First-principles data

According to rev-vdW-DF2, an adlayer of SiCl on the Si-terminated (10-12) surface of TaSi2 (supercell area of 1.53 nm²) (remark: the surface itself rearranges) has a work function (5.2 per nm²) of 5.40 eV, a mean Bader charge per adsorbate (5.2 per nm²) of -0.22 e, a work function (6.5 per nm²) of 5.42 eV, a mean Bader charge per adsorbate (6.5 per nm²) of -0.18 e, a work function (10.5 per nm²) of 5.40 eV and a mean Bader charge per adsorbate (10.5 per nm²) of -0.12 e.